1. orthorhombic La₂CuO₄, -1% equibiaxial strain in (001): DFT-PBEsol density of electronic states g(E) within roughly 0.4 eV on either side of the Fermi level 0.162 states/eV per atom, strain energy per atom 2.010 meV atom⁻¹, mean in-plane normal stress in the tension-positive convention -2.196 GPa
2. Mo₄GaTe₄Se₄ [F4̄3m], +1.5% equibiaxial strain in (001): DFT-PBEsol density of electronic states g(E) within roughly 0.4 eV on either side of the Fermi level 0.572 states/eV per atom, strain energy per atom 1.545 meV atom⁻¹, mean in-plane normal stress in the tension-positive convention 1.208 GPa